We ran SevenNet-l3i5+D3(BJ) (machine-learned potential) on HfPbSi2N4O2 in P1 and found that its volume is 14.2 Å³ per atom.
We ran PBE+D3(BJ) on PtSeTe in P3m1 (remark: without LO-TO splitting) and found that its highest zone-center phonon frequency is 188 cm⁻¹.
When PbSiGe2 in P-4m2 (P222 ordering) is calculated with PBE, the density of states within about 0.4 eV of the Fermi level is 0.116 states/eV per atom.
We ran PBE+U on Ba3CaV4O12 in Pmmm and found that its lattice constant a is 3.907 Å, its lattice constant b is 5.645 Å and its lattice constant c is 11.23 Å.
When an ultrathin sheet of TaS2 (+1.5% equibiaxial in-plane strain) is calculated with PET-OMat-S (machine-learned potential), the energy relative to the unstrained cell is 5.025 meV/atom and the mean in-plane stress, positive in tension is 1.546 N/m.
When rock-salt TiC in Fm-3m (+3% biaxial strain in the (111) plane) is calculated with PBE, the density of states at the Fermi level is 0.162 states/eV per atom, the energy relative to the unstrained cell is 28.05 meV/atom and the mean in-plane stress, positive in tension is 14.26 GPa.
We ran PBEsol on La3Y3TaNbO14 in P1 (under biaxial strain of +1.6% in the (001) plane) and found that its hole mass (harmonic mean over directions) is 2.035 m_e, its energy relative to the unstrained cell is 4.658 meV/atom and its mean in-plane stress, positive in tension is 3.477 GPa.
When Co2Pd2Ni in R3m is calculated with EAM (force field) (remark: without LO-TO splitting), the highest zone-center phonon frequency is 289 cm⁻¹.